Computed values

DFT-PBEsol run on monoclinic SiGe5N8 (Pm), (001) biaxial strain, ε = -1.5% finished: energy relative to the unstrained cell = 6.483 meV/atom, mean in-plane stress, positive in tension = -5.682 GPa
revPBE+D3(BJ) run on orthorhombic In2Ga2PAs2Sb (Pmm2), uniaxially strained by +1.6% along [001] finished: energy relative to the unstrained cell = 1.188 meV/atom, uniaxial stress, positive in tension = 0.925 GPa
PET-OMAD-S (machine-learned potential) run on rhombohedral scandium indium gallium oxide (ScInGa2O6) (R3), (0001) biaxial strain, ε = -0.5% finished: energy relative to the unstrained cell = 0.633 meV/atom, mean in-plane stress, positive in tension = -1.885 GPa
PET-OMat-S (machine-learned potential) run on monoclinic iron cobalt nickel boride (FeCo2NiB4) (Pm), +2% (010) biaxial strain, out-of-plane dimension fixed finished: energy relative to the unstrained cell = 10.81 meV/atom, mean in-plane stress, positive in tension = 10.61 GPa
PBE+D3 run on Ag5As (R32), +0.8% biaxial strain in the (0001) plane (remark: doubtful: it includes the strain energy of another functional's geometry) finished: energy relative to the unstrained cell = -0.168 meV/atom
MACE-MPA-0 (machine-learned potential) run on tetragonal ZrTi2N2O (I4mm), (100) biaxial strain, ε = +1.5% finished: energy relative to the unstrained cell = 5.178 meV/atom, mean in-plane stress, positive in tension = 5.133 GPa
PET-OMat-S (machine-learned potential) run on orthorhombic intermetallic TiTaMo (Imma), shear strain of +1.8% between the [100] and [001] directions finished: energy relative to the unstrained cell = 0.931 meV/atom, shear stress = 0.998 GPa
SevenNet-l3i5 (machine-learned potential) run on orthorhombic ZnSnPAs (I212121), uniaxially strained by -1.5% along [001] finished: energy relative to the unstrained cell = 0.839 meV/atom, uniaxial stress, positive in tension = -0.707 GPa
DFT-r2SCAN run on orthorhombic magnesium copper phosphide (MgCuP) (Pnma), shear strain of +1.5% between the [100] and [001] directions finished: energy relative to the unstrained cell = 0.626 meV/atom, shear stress = 0.907 GPa
DFT-PBEsol run on trigonal magnesium zinc oxide (MgZnO2) (P3m1), uniaxially strained by -3% along [0001] finished: energy relative to the unstrained cell = 3.266 meV/atom, uniaxial stress, positive in tension = -2.516 GPa
PET-OMat-S (machine-learned potential) run on trigonal intermetallic PtCuSn2 (P-3m1), +2% (0001) biaxial strain, out-of-plane dimension fixed finished: energy relative to the unstrained cell = 9.896 meV/atom, mean in-plane stress, positive in tension = 3.716 GPa
PET-OMat-S (machine-learned potential) run on CoB (Pnma), +2.4% uniaxial strain along [010], other dimensions held finished: energy relative to the unstrained cell = 6.386 meV/atom, uniaxial stress, positive in tension = 10.71 GPa
DFT-PBE run on trigonal AgLiClBr (P3m1), (10-10) biaxial strain, ε = +2% finished: energy relative to the unstrained cell = 1.612 meV/atom, mean in-plane stress, positive in tension = 0.571 GPa
MACE-MPA-0+D3(BJ) (machine-learned potential) run on monoclinic TiSi2O6 (C2), +1.5% (001) biaxial strain, out-of-plane dimension fixed finished: energy relative to the unstrained cell = 1.554 meV/atom, mean in-plane stress, positive in tension = 1.127 GPa
PET-OMat-S (machine-learned potential) run on SnGeO4 (Cmmm), -1% biaxial strain in the (001) plane finished: energy relative to the unstrained cell = 2.119 meV/atom, mean in-plane stress, positive in tension = -3.098 GPa
PBE+D3(BJ) run on tellurium-I, +1.6% [11-20] uniaxial strain, lateral dimensions fixed finished: energy relative to the unstrained cell = 1.270 meV/atom, uniaxial stress, positive in tension = 0.801 GPa